First-principles data

Crystal, Space group, System, Theory, Remark, Substitution energy [eV]
zinc-blende SiGe, "F-43m, No. 216", "Sb-for-Si substitution, 1 in 16", r2SCAN, -, 1.08
Pt3Bi2S2, "I2_13, No. 199", "B-for-S substitution, 1 in 8", PBE, -, 1.86
Ga2Al2SbAs3, "C2, No. 5", "Cd-for-Al substitution (next to 4 As), 1 in 12", PBEsol, -, 0.90
SiSn, "R-3m, No. 166", "Co-for-Si substitution, 1 in 14", PBE, doubtful: it includes the strain energy of another functional's geometry, 1.51
SrZrO3, "Imma, No. 74", "Bi-for-Zr substitution, 1 in 6", PBE, -, 8.11
ZnO, P42/mnm, "P substituting for O, 1 in 16", r2SCAN, doubtful: it includes the strain energy of another functional's geometry, 5.01
InAl3AsSb3, R3m, "Zn substituting for In, 1 in 4", r2SCAN, -, 0.21
TaSe2, P63/mmc, "Bi substituting for Se, 1 in 16", PET-MAD-S 1.6 (machine-learned potential), doubtful: it includes the strain energy of another functional's geometry, 2.31
rutile MgF2, -, "Cu-for-Mg substitution, under -2.4% of biaxial strain in the (001) plane, 1 in 8", PBEsol, -, 6.52
NbSi2, "P3_112, No. 151", "Ta-for-Nb substitution, 1 in 9", rSCAN, doubtful: it includes the strain energy of another functional's geometry, 0.25
GaAlO3, "R3c, No. 161", "Ge-for-Al substitution, 1 in 8", PBEsol, -, 5.92
ScAl5N6, "R3, No. 146", "C-for-N substitution (site 4 of 4), 1 in 12", PBE, -, 4.11
AsSb3STe2Se3, "Cm, No. 8", "Ge-for-Sb substitution (next to 2 S, 2 Se and 1 Te), 1 in 9", LDA, doubtful: it includes the strain energy of another functional's geometry, 0.26
BaCu2PAs, I4mm, "Sn substituting for As, 1 in 5", SevenNet-l3i5 (machine-learned potential), -, 0.58
SnGe6Pb, "P3m1, No. 156", "Ga-for-Ge substitution (site 4 of 6), 1 in 24", PBEsol, doubtful: it includes the strain energy of another functional's geometry, -0.23
BaSr2Ti3O9, "P-3m1, No. 164", "Ru-for-Ti substitution (site 2 of 2), 1 in 6", r2SCAN+rVV10, doubtful, 6.90
GaP, "I-4m2, No. 119", "Sn-for-Ga substitution, under +2.4% of biaxial strain in the (001) plane, 1 in 16", PBEsol+D3, doubtful: it includes the strain energy of another functional's geometry, 1.56
LiMg2Pt, "R-3m, No. 166", "In-for-Li substitution, under +2% of biaxial strain in the (111) plane, 1 in 8", PBE, -, 0.64
Ge5Si, "P3m1, No. 156", "B-for-Si substitution (site 2 of 2), 1 in 6", PBEsol, -, 0.85
Pt4S2Se3Te3, "P3m1, No. 156", "Sb-for-Te substitution (site 2 of 3), 1 in 9", PBEsol, doubtful: it includes the strain energy of another functional's geometry, -0.19
Hg2SeTe, "R3m, No. 160", "Al-for-Hg substitution (next to 3 Se and 1 Te), 1 in 14", MACE-MPA-0+D3(BJ) (machine-learned potential), -, -0.88
NiSi, "Pmmn, No. 59", "Pt-for-Ni substitution, 1 in 16", r2SCAN, -, -0.02
MgSiTe3, R3m, "Bi substituting for Si, 1 in 7", PET-OMat-S (machine-learned potential), doubtful: it includes the strain energy of another functional's geometry, -0.15
Ta2HfAlC2, "P-6m2, No. 187", "Sn-for-Al substitution (next to 6 Al and 6 Ta), 1 in 6", PET-MAD-S 1.6 (machine-learned potential), -, 0.54